Computed values

tetragonal (P42/nmc) Hf0.5Zr0.5O2 with uncompensated vacancies on 3.12% of the O sites, clamped to the polar phase's (001) plane at -2% biaxial strain, in its own lowest orientation, one quasi-random Hf16Zr16O62 cell / r²SCAN (remark: not checked against measurements) / short lattice constant of the pseudocubic cell 4.951 Å / pseudocubic lattice parameter b_pc, with a_pc ≤ b_pc ≤ c_pc 5.156 Å / max(a_pc, b_pc, c_pc) 5.221 Å
lanthanum- and hydrogen-doped tetragonal ZrO2 (space group P42/nmc) with La on 3.12% of the cation sites and H on 1.56% of the anion sites, fully relaxed, single Zr31LaO63H SQS / LDA (remark: not checked against measurements) / short lattice constant of the pseudocubic cell 5.048 Å / pseudocubic lattice parameter b_pc, with a_pc ≤ b_pc ≤ c_pc 5.048 Å / max(a_pc, b_pc, c_pc) 5.127 Å
antipolar o-HfO2 (Pbca) with 6.25% Sr cation substitution compensated by 3.12% vacancies on the O sublattice, film constrained in plane to the (001) net of the polar phase, biaxially strained by +2%, own lowest-energy orientation, alloy modeled by one Hf30Sr2O62 SQS / r²SCAN (remark: not checked against measurements) / short lattice constant of the pseudocubic cell 4.980 Å / pseudocubic lattice parameter b_pc, with a_pc ≤ b_pc ≤ c_pc 5.136 Å / max(a_pc, b_pc, c_pc) 5.379 Å
antipolar orthorhombic (Pbca) ZrO2 with Gd on 12.5% of the cation sites and compensating vacancies on 3.12% of the O sites, clamped to the polar phase's (111) plane at -2% biaxial strain, in its own lowest orientation, one quasi-random Zr28Gd4O62 cell / LDA (remark: not checked against measurements) / short lattice constant of the pseudocubic cell 5.050 Å / pseudocubic lattice parameter b_pc, with a_pc ≤ b_pc ≤ c_pc 5.079 Å / max(a_pc, b_pc, c_pc) 5.150 Å